Calculated properties

* alpha-quartz SiO2 in P3221, Ag on Si's site, charge 0, spin 1/2, about C2 symmetry, nucleus: O with 1 Si at 1.65 Å and 1 Ag at 2.05 Å, with the most spin, mean of 2 alike: HSE06 (remark: HSE06, which gave the structure, may spread the hole too far) PAW-sphere p spin population of the atom 0.392 electrons